crystal & space group & theory & incompressibility [GPa] \\
\hline
Mn5Al & Cmmm & PET-OMat-S (machine-learned potential) & 132 \\
In3Bi3Te5Se & Cm & r²SCAN & 21 \\